DFT results

| Formula | Symmetry | System | Functional | Remark | Result |
|---|---|---|---|---|---|
| Fe2InSb | #187 | - | SevenNet-l3i5 (machine-learned potential) | - | formation enthalpy 0.04 eV atom⁻¹ |
| Tl2Ga2Se3Te | P3m1 | - | MACE-MPA-0+D3(BJ) (machine-learned potential) | - | G_Hill 10.38 GPa; Young's modulus (Voigt–Reuss–Hill average) 27.59 GPa; elastic constant C11 53.67 GPa; elastic constant C12 22.90 GPa; elastic constant C13 14.60 GPa; elastic constant C33 37.21 GPa |
| Co3Ga2InO9 | #63 | - | r2SCAN | - | maximum local spin moment 2.820 Bohr magnetons |
| α-quartz O2Si | - | at 5 GPa | PBE | doubtful | hole effective mass mh* harmonically averaged over directions 3.247 m₀ |